First-principles data

With PBEsol on HSE06 geometries, we obtain for a Sn–As defect pair (Sn_Ga–As_Ga) in ZB GaAs (charge 0, spin 1/2, about Cs symmetry, nucleus: As with 3 Ga at 2.43 to 2.45 Å and 1 As at 2.51 Å, 2.51 Å from the atom with the most spin, mean of 2 alike) (remark: the isotropic part lacks core polarization; in a test radical the isotropic part was over 25% off the all-electron value) an isotropic part of the ⁷⁵As hyperfine interaction of 70.2 MHz and an axial hyperfine interaction parameter b for ⁷⁵As (where A∥ = a + 2b) of 21.7 MHz.